Calculated properties

## monoclinic O2Zr (P21/c, #14), La dopant on a Zr site, charge +2, spin 3/2, about C1 symmetry, nucleus: Zr with 7 O at 2.01 to 2.35 Å, 6.66 Å from the atom with the most spin
DD-PBE0 on HSE06 geometries results
remark: a lower, rearranged state exists; the isotropic part lacks core polarization
⁹¹Zr anisotropic hyperfine coupling constant b (A∥ = a + 2b): -0.44 MHz